{"formula": "CuIn₂Pt₃", "sg": "#164", "case": "lattice parameters set to Pt₃Ag₂Cu values", "xc": "OFR2", "density of states within about 0.2 eV of the Fermi energy [states/eV per atom]": 0.542}
{"formula": "SnZnTi₂", "sg": "#123", "case": "lattice parameters set to Ti₂ZnAl values", "xc": "DFT (LDA)", "density of states within about 0.2 eV of the Fermi energy [states/eV per atom]": 0.809, "average electron speed at the Fermi level [10⁵ m/s]": 3.192}